Computed values

compound & space group & measured & method & result \\
\hline
orthorhombic NaHgAuS$_{2}$ & Pccm & - & r2SCAN+rVV10 & hole mass (along b) 0.37 m_e; hole mass (along a) 1.1 m_e; hole mass (along c) 5.2 m_e \\
monoclinic C$_{14}$H$_{16}$O$_{2}$ & P2$_{1}$ & - & HSE & calculated band gap 5.16 eV \\
trigonal La$_{14}$Ru$_{3}$Pt$_{6}$ & P3m1 & - & r²SCAN & mean Bader basin volume (La) 25.4 Å³; mean Bader basin volume (Ru) 31.5 Å³; mean Bader basin volume (Pt) 34.9 Å³ \\
hexagonal Ni$_{6}$BAs$_{2}$ & P$\bar{6}$2m & - & r²SCAN & mean Bader basin volume (Ni) 10.2 Å³; mean Bader basin volume (B) 7.8 Å³; mean Bader basin volume (As) 14.3 Å³ \\
Li3AmS3 & R-3 & - & r²SCAN & mean Bader charge (Li) 0.88 e; mean Bader charge (Am) 1.74 e; mean Bader charge (S) -1.46 e \\
orthorhombic Sr$_{2}$RhO$_{3}$ & Immm & - & r²SCAN & gap slope with pressure -28.7 meV/GPa; calculated gap slope with log volume 3.12 eV; calculated least direct gap slope with log volume 3.07 eV; log moment slope with log volume 0.69; hydrostatic bulk modulus 109 GPa \\
trigonal NaTlSrCl$_{6}$ & P$\bar{3}$1c & - & r2SCAN+rVV10 & quadrupole coupling size (Cl) 25.7 MHz; highest NQR line (Cl) 13.2 MHz \\
orthorhombic Sr$_{2}$Ag$_{5}$In$_{5}$ & Pmmm & - & r²SCAN & states at the Fermi level per eV per atom of its element (Sr 4d) 0.54; states at the Fermi level per eV per atom of its element (Ag 4d) 0.053; states at the Fermi level per eV per atom of its element (In 5s) 0.065; states at the Fermi level per eV per atom of its element (In 5p) 0.46 \\
cubic BaPd$_{4}$F$_{12}$ & Im$\bar{3}$m & - & r²SCAN & mean spins with what they induce (Pd) 1.02 μB \\
tetragonal Cu$_{2}$GaSnTe$_{4}$ & I$\bar{4}$2m & - & r2SCAN+rVV10 & elastic constant (C11) 65.9 GPa; elastic constant (C12) 42.5 GPa; elastic constant (C13) 43.6 GPa; elastic constant (C33) 62.7 GPa; elastic constant (C44) 16.2 GPa; elastic constant (C66) 7.3 GPa \\
cubic NiRhPtSn & F$\bar{4}$3m & - & r²SCAN & states at the Fermi level per eV per atom of its element (Ni 3d) 1.61; states at the Fermi level per eV per atom of its element (Rh 4d) 0.78; states at the Fermi level per eV per atom of its element (Pt 5d) 0.36; states at the Fermi level per eV per atom of its element (Sn 5s) 0.016; states at the Fermi level per eV per atom of its element (Sn 5p) 0.25 \\
rhombohedral Rb$_{2}$KMg$_{3}$H$_{9}$ & R$\bar{3}$m & - & r²SCAN & energy above hull 14 meV/atom; cohesive energy 2.23 eV/atom; density 2.19 g/cm³ \\
orthorhombic C$_{6}$H$_{5}$F$_{3}$N$_{2}$OS & Pnma & - & r2SCAN+rVV10 & electrons per atom (filled shells, N 2p) 3.4; band centre from the valence band top (filled shells, N 2p) -6.52 eV; electrons per atom (filled shells, S 3p) 4.4; band centre from the valence band top (filled shells, S 3p) -1.14 eV; electrons per atom (filled shells, F 2p) 5.1; band centre from the valence band top (filled shells, F 2p) -6.58 eV \\
monoclinic YMgB$_{5}$O$_{10}$ & P2$_{1}$/c & - & r2SCAN shifted to the HSE06 gap & refractive index at long wavelengths 1.70; electronic permittivity 2.89; refractive index at 589 nm 1.71; birefringence at long wavelengths 0.025; birefringence at 589 nm 0.026; Abbe number 82 \\
Tl2Pd2US4 & No. 12 & - & r²SCAN & calculated band gap with spin-orbit coupling 0.00 eV \\
Sr2SnS5 & P21212 & Sr2SnS5 (orthorhombic): density = 4 g/cm³ (X-ray density) & r²SCAN & shear modulus 27.7 GPa; Young's modulus 69.4 GPa; Poisson ratio 0.25; density 3.95 g/cm³; hydrostatic bulk modulus 46.8 GPa; universal anisotropy index 0.22 \\